Simulation summary

r2SCAN+rVV10 run on wurtzite Zn0.67Mg0.33O with Sr on 8.33% of the cation sites, stress-free, one quasi-random Zn28Mg16Sr4O48 cell, single domain (remark: this method missed its lab check) finished: piezoelectric constant d33 = 19.9 pm/V, piezoelectric constant d31 = -8.7 pm/V, piezoelectric constant d15 = -13.4 pm/V, piezoelectric constant d33,f of a clamped film (along c) = 9.40 pm/V
r2SCAN+rVV10 run on polar orthorhombic HfO₂ (space group 29) with a cation-site Zr fraction of 50%, stress-free, one quasi-random Hf16Zr16O64 cell, single domain, axis 1 the long one and 3 along the polarization as counted from fluorite (remark: not checked against measurements) finished: piezoelectric constant d33 = -2.4 pm/V, piezoelectric constant d31 = -2.4 pm/V, piezoelectric constant d32 = -2.4 pm/V, piezoelectric constant d15 = -2.5 pm/V, piezoelectric constant d24 = 7.3 pm/V, piezoelectric constant d33,f of a clamped film (along c) = -3.89 pm/V